Calculated properties

formula	symmetry	system	theory	remark	surface energy [J/m²]
Cd2 S1 Te1 (100)	No. 115	-	r2SCAN	-	0.31
H3 Nb2 (313)	No. 43	-	r2SCAN	-	1.15
orthorhombic BiFeO₃ (100)	-	-	r2SCAN+U	-	0.84
Ta2WSi6	I4/mmm	(109) surface	r2SCAN+rVV10	-	2.52
KLaP2S6	P21/c	(100) surface	r2SCAN+rVV10	-	0.19
Ba8 O24 Pb2 Sb3 Sn3 (100)	No. 221	-	r2SCAN	-	1.00
InAl2BiSb2	P3m1	(01-14) surface	r2SCAN+rVV10	-	0.62
Ge3 O8 Si1 (201)	No. 113	-	r2SCAN	-	1.31
Ge1 Mn1 O4 (010)	No. 47	-	r2SCAN	-	1.26
Ag2BeGeTe4	I-4	(101) surface	r2SCAN+rVV10	-	0.45
Al2 As4 Be1 Si1 (100)	No. 82	-	r2SCAN	-	1.20
O12 Sr4 Ta3 Ti1 (100)	No. 229	-	r2SCAN	-	1.33
K4 Sb10 Sn6 Zn7 (40-41)	No. 160	-	r2SCAN	may be polar	0.43
Bi4 Ca1 O15 Ti4 (001)	No. 36	-	r2SCAN	-	0.86
Ga1 K3 O3 (0001)	No. 176	-	r2SCAN	-	0.22
Ca1 Cu1 Hf3 Pt3 Sb1 Sn3 (10-17)	No. 160	-	r2SCAN	may be polar	1.57
TbInF4	P3m1	(20-21) surface	r2SCAN	-	0.34
Ca1 Ga2 N2 (10-14)	No. 166	-	r2SCAN	-	0.84
CdZnIn4Sn2As8	C2	(102) surface	r2SCAN+rVV10	-	0.72
CaBiTe4	P-3m1	(01-13) surface	r2SCAN	-	0.32
cubic Ca₃N₂ (211)	-	-	r2SCAN	may be polar	1.10
Ca1 Cs4 P1 (001)	No. 129	-	r2SCAN	-	0.05
Bi3 Co1 Hf3 Rh2 (114)	No. 119	no spin	r2SCAN	-	1.58
Si2 Te3 (11-20)	No. 178	-	r2SCAN	-	0.04
LiMoOCl2F3	C2/m	(001) surface	r2SCAN+rVV10	-	0.08
Al3 Hf2 Ir1 (02-21)	No. 166	-	r2SCAN	-	1.93
orthorhombic LaScO3	Pnma	(001) surface	r2SCAN	-	1.31
B1 Lu1 O3 (10-11)	No. 176	-	r2SCAN	-	1.27
KNaGa2Sb8	Pmn21	(010) surface	r2SCAN+rVV10	-	0.65
Ag2 Ba1 La1 O4 (103)	No. 123	-	r2SCAN	-	0.65
P2Te2S	R-3m	(01-12) surface	r2SCAN+rVV10	perhaps lowered by a distortion	0.24
P7 Rb2 Tl1 (11-1)	No. 1	-	r2SCAN+rVV10	perhaps lowered by a distortion	0.31